Computed values

Task: estimate the DFT-r2SCAN result for Li8CrS6 [P63cm].
Answer: net magnetization 0.13 Bohr magnetons per atom

Task: estimate the r2SCAN shifted to the HSE06 gap result for Pb2BiSbO8 [Cmmm].
Answer: calculated energy difference ΔE (absorption onset minus band gap) 0.50 eV, threshold energy for direct absorption of 10 per micrometer 1.46 eV and limiting efficiency of a 0.5-micrometre-thick solar cell based on the direct absorption spectrum 18.3 %

Q: What does DFT-r2SCAN give for Ca3PtGa3Sn2 [P-62m]?
A: The bulk modulus K is 60 GPa.

Q: What does r2SCAN+rVV10 give for LaYBiTe [R3m]?
A: The average volume of lanthanum atoms by Bader partitioning is 24.8 Å^3, the average volume of yttrium atoms by Bader partitioning is 17.6 Å^3, the average volume of bismuth atoms by Bader partitioning is 44.7 Å^3 and the average volume of tellurium atoms by Bader partitioning is 42.9 Å^3.

Q: What does DFT-r2SCAN give for LaZn2 [P-62m]?
A: The shortest Zn–Zn bond length is 2.77 angstrom and the nearest-neighbour La–Zn distance is 3.04 angstrom.

Q: What does DFT-r2SCAN give for CuTi2Se4 [Fd-3m]?
A: The Cu-site V_zz is 0.00 ×10²¹ V/m², the Ti-site V_zz is 1.54 ×10²¹ V/m², the η of the EFG at Ti is 0.00, the magnitude of C_Q(Ti) is 9.21 MHz, the position of the highest-frequency peak in the titanium NQR spectrum is 1.97 MHz and the Se-site V_zz is 3.14 ×10²¹ V/m².

Task: estimate the r2SCAN+rVV10 result for C4H8BNaO4 [C2/c].
Answer: second-order elastic constant C44 7.5 GPa, second-order elastic constant C55 11.3 GPa, second-order elastic constant C66 10.2 GPa, second-order elastic constant C15 0.7 GPa, second-order elastic constant C25 -6.5 GPa and second-order elastic constant C35 -8.0 GPa

Q: What does DFT-r2SCAN give for Mg3Au2Ga3 [Cmcm]?
A: The absorptive part of the interband relative permittivity at 3 eV is 14 and the absorptive part of the interband relative permittivity at 5 eV is 3.3.

Q: What does DFT-r2SCAN give for MgB12 [Fm-3m]?
A: The second-order elastic constant C11 is 358 GPa, the second-order elastic constant C12 is 134 GPa and the second-order elastic constant C44 is 243 GPa.

Task: estimate the r2SCAN+rVV10 result for Tb5CuBi3 [P-62m].
Answer: Bader partial charge averaged over Tb sites 1.24 e, Bader partial charge averaged over Cu sites -1.17 e and Bader partial charge averaged over Bi sites -1.68 e

Task: estimate the DFT-r2SCAN result for Ti4NbN5 [C2/m].
Answer: formation enthalpy -1.78 eV per atom

Q: What does DFT-r2SCAN give for Ti4CrMn5 [P4/mmm]?
A: The real part of the dielectric function at 633 nm is 2.0 and the imaginary dielectric function ε_2(633 nm) is 15.

Task: estimate the DFT-r2SCAN result for yttrium calcium oxyborate (Ca4YO(BO3)3) [Cm].
Answer: rate of change of the band gap with pressure 52.7 meV/GPa, calculated band-gap deformation potential dE_g/d ln V -5.77 eV, calculated a_V (lowest direct gap) -5.77 eV and bulk modulus under hydrostatic loading 109 GPa

Q: What does r2SCAN+U+rVV10 give for Tl2MnSnCl6 [R-3]?
A: The calculated smallest valence-to-conduction band separation at the same k-point is 2.86 eV and the calculated band-gap energy (incl. SOC) is 2.63 eV.

Task: estimate the r2SCAN+rVV10 result for H2Si2O3 [R-3].
Answer: Bader partial charge averaged over H sites -0.69 e, Bader partial charge averaged over Si sites 3.23 e and Bader partial charge averaged over O sites -1.69 e

Task: estimate the DFT-r2SCAN result for V6Si5 [Ibam].
Answer: CIELAB lightness L* 77, a* value -1, CIELAB b* 3 and colour coordinate C* (CIELAB) 3